DFT results

## MoPt (Pmma, #51), uniaxial [100] strain of +1%
DFT-LDA results
electronic DOS in a window of about ±0.2 eV centered on the Fermi energy: 0.764 states/eV per atom
mean carrier speed at the Fermi energy: 3.688 10⁵ m/s

## Ta2Se (P4/nmm, #129)
vdW-DF results
electronic DOS in a window of about ±0.2 eV centered on the Fermi energy: 0.599 states/eV per atom

## CsCl-type LaIn (Pm-3m)
HSE06 hybrid DFT results
electronic DOS in a window of about ±0.2 eV centered on the Fermi energy: 0.323 states/eV per atom
mean carrier speed at the Fermi energy: 5.256 10⁵ m/s
arithmetic mean of the Voigt and Reuss shear moduli: 25.53 GPa
isotropic Young's modulus in the Voigt–Reuss–Hill (VRH) scheme: 65.67 GPa
stiffness matrix element C11: 66.09 GPa
stiffness matrix element C12: 43.82 GPa

## SrAlB2O6 (R-3, #148), at p = 6 GPa
MN12-L results
electronic DOS in a window of about ±0.2 eV centered on the Fermi energy: 0.767 states/eV per atom

## Mn8Ga (I4/mmm)
GAM results
remark: doubtful: a missing or small moment may come from starting with too little spin, or none
electronic DOS in a window of about ±0.2 eV centered on the Fermi energy: 1.359 states/eV per atom

## ordered Sn0.5Ge0.5P (I-42d, #122)
DFT (PBEsol) results
electronic DOS in a window of about ±0.2 eV centered on the Fermi energy: 0.279 states/eV per atom

## Zr4MoCo (I422), on the lattice of Zr4FeCo
WC results
electronic DOS in a window of about ±0.2 eV centered on the Fermi energy: 1.179 states/eV per atom

## Pt3AgCu4 (Pmm2, #25), uniaxial [010] strain of -1%
r2SCAN meta-GGA results
electronic DOS in a window of about ±0.2 eV centered on the Fermi energy: 0.450 states/eV per atom
energy difference ΔE with respect to the unstrained lattice: 0.249 meV atom⁻¹
longitudinal stress in uniaxial tension (+) or compression (−): -0.658 GPa

## BaYRe4P4 (P4/mmm), at 3 GPa
PBEsol+SOC results
electronic DOS in a window of about ±0.2 eV centered on the Fermi energy: 0.565 states/eV per atom

## Ti3WCu2 (P4/mmm, #123)
HSE06 hybrid DFT results
remark: doubtful: the average over energy may be far from the value at the Fermi level itself, and can even change the other way
electronic DOS in a window of about ±0.2 eV centered on the Fermi energy: 0.582 states/eV per atom

## HfNb2P (Cmcm, #63), (001) plane strained biaxially by +4.5%
r2SCAN meta-GGA results
electronic DOS in a window of about ±0.2 eV centered on the Fermi energy: 0.419 states/eV per atom
energy difference ΔE with respect to the unstrained lattice: 60.98 meV atom⁻¹
average of the two in-plane principal stresses (tension taken as positive): 11.83 GPa

## ordered Cs0.5Li0.5Hg2Bi (P3m1, #156), lattice fixed to that of CsNa4LiBi2
r2SCAN meta-GGA results
electronic DOS in a window of about ±0.2 eV centered on the Fermi energy: 0.381 states/eV per atom

## Au2CuP (P4/mmm, #123)
DFT (PBEsol) results
electronic DOS in a window of about ±0.2 eV centered on the Fermi energy: 0.396 states/eV per atom

## MnPd8 (I4/mmm, #139), (110) plane strained biaxially by -0.5%
HSE06 hybrid DFT results
electronic DOS in a window of about ±0.2 eV centered on the Fermi energy: 0.432 states/eV per atom
spin polarization near the Fermi level: -59.38 %
max. atomic spin moment ms: 4.431 μ_B
energy difference ΔE with respect to the unstrained lattice: 0.468 meV atom⁻¹
average of the two in-plane principal stresses (tension taken as positive): -0.999 GPa

## Y6Sc2O (Fm-3m, #225)
DFT-LDA results
electronic DOS in a window of about ±0.2 eV centered on the Fermi energy: 1.329 states/eV per atom

## A15 V3Si (Pm-3n, #223), uniaxial strain ∥ [111]: +1.5%, transverse dimensions constant
optB86b-vdW results
electronic DOS in a window of about ±0.2 eV centered on the Fermi energy: 1.550 states/eV per atom

## V6SnPb (Pm-3)
MS-PBEl results
remark: doubtful: the cells may be in different spin or electronic states, so their differences needn't come from the stated change
electronic DOS in a window of about ±0.2 eV centered on the Fermi energy: 1.395 states/eV per atom

## Hf2GeAs3 (P-4m2, #115)
r2SCAN meta-GGA results
electronic DOS in a window of about ±0.2 eV centered on the Fermi energy: 0.296 states/eV per atom

## CaMnAsH (P4/nmm)
r2SCAN meta-GGA results
electronic DOS in a window of about ±0.2 eV centered on the Fermi energy: 0.389 states/eV per atom
spin polarization near the Fermi level: -16.55 %
max. atomic spin moment ms: 2.314 μ_B

## YAgSn (P63mc, #186)
r2SCAN meta-GGA results
electronic DOS in a window of about ±0.2 eV centered on the Fermi energy: 0.141 states/eV per atom

## LaHfP2 (R-3m, #166)
r2SCAN-L results
electronic DOS in a window of about ±0.2 eV centered on the Fermi energy: 0.370 states/eV per atom
mean carrier speed at the Fermi energy: 6.356 10⁵ m/s

## CaTi2In4 (I4/mmm)
HSE06 hybrid DFT results
electronic DOS in a window of about ±0.2 eV centered on the Fermi energy: 0.641 states/eV per atom
arithmetic mean of the Voigt and Reuss shear moduli: 42.33 GPa
isotropic Young's modulus in the Voigt–Reuss–Hill (VRH) scheme: 106.9 GPa
stiffness matrix element C11: 118.1 GPa
stiffness matrix element C12: 63.20 GPa
stiffness matrix element C13: 45.92 GPa

## PtNi4Al5 (P4/m), -3% biaxial strain in the (001) plane
WC results
electronic DOS in a window of about ±0.2 eV centered on the Fermi energy: 0.400 states/eV per atom

## Fe4IrAl5 (P4/mmm, #123)
DFT (PBEsol) results
electronic DOS in a window of about ±0.2 eV centered on the Fermi energy: 0.897 states/eV per atom
spin polarization near the Fermi level: -68.40 %
max. atomic spin moment ms: 0.762 μ_B

## Ga2AlN2P (P3m1, #156), at p = 15 GPa
r2SCAN+rVV10 results
electronic DOS in a window of about ±0.2 eV centered on the Fermi energy: 0.091 states/eV per atom

## NiAs-type TiTe, at p = 3 GPa
DFT-LDA results
electronic DOS in a window of about ±0.2 eV centered on the Fermi energy: 0.631 states/eV per atom
mean carrier speed at the Fermi energy: 2.140 10⁵ m/s

## Y4Sb3Se (Pmm2)
r2SCAN meta-GGA results
electronic DOS in a window of about ±0.2 eV centered on the Fermi energy: 0.337 states/eV per atom

## MnPt2Al (Cmmm, #65), (010) plane strained biaxially by +1%
WC results
remark: not the ground state
electronic DOS in a window of about ±0.2 eV centered on the Fermi energy: 0.401 states/eV per atom
mean carrier speed at the Fermi energy: 4.984 10⁵ m/s
spin polarization near the Fermi level: -8.36 %
max. atomic spin moment ms: 3.722 μ_B

## BaOsSbO6 (P312)
DFT-LDA results
electronic DOS in a window of about ±0.2 eV centered on the Fermi energy: 0.650 states/eV per atom
spin polarization near the Fermi level: 47.32 %
max. atomic spin moment ms: 0.862 μ_B

## Ir5Ni (Cmmm)
r2SCAN meta-GGA results
electronic DOS in a window of about ±0.2 eV centered on the Fermi energy: 1.241 states/eV per atom

## Zr2VSi2 (P4/mbm, #127)
DFT-LDA results
electronic DOS in a window of about ±0.2 eV centered on the Fermi energy: 0.591 states/eV per atom

## Ni3Cu7 (C2/m, #12), (010) in-plane biaxial strain of +3%, no out-of-plane cell relaxation
BEEF-vdW results
electronic DOS in a window of about ±0.2 eV centered on the Fermi energy: 0.614 states/eV per atom